First-principles data

| Formula | Case | Functional | Remark | ¹⁷O quadrupolar coupling constant C_Q [MHz] | η_Q |
|---|---|---|---|---|---|
| amorphous oxide with a metal composition of In:Ga:Zn = 5:1:6 | O atom (neighbours Zn at 2.05 Å (which has 5 O), In at 2.12 Å (5 O), In at 2.17 Å (5 O), Zn at 2.19 Å (4 O); 2.44 Å from the defect) at an O vacancy holding two H (charge 0; as two H on metals; the missing O was bonded to 1 In and 3 Zn; nearest metals Zn at 1.9 Å, Zn at 1.9 Å, In at 2.1 Å, Zn at 2.2 Å and In at 3.6 Å) | HSE06 on r²SCAN geometries | such values missed their lab check; a learned potential made the glass | -3.27 | 0.74 |
| amorphous oxide with a metal composition of In:Ga:Zn = 1:3:2 | O atom (bonded to 1 In and 2 Zn; 2.74 Å from the defect) at an O vacancy holding one H (charge -1; as H on metal; the missing O was bonded to 1 In and 2 Ga; nearest metals Ga at 1.5 Å, Ga at 1.7 Å, In at 2.7 Å, Zn at 3.1 Å and In at 3.5 Å) | r2SCAN | such values missed their lab check; a learned potential made the glass; metals trap two of the electrons, and in HSE06 such forms are almost never as stable as charge +1 | 4.83 | 0.56 |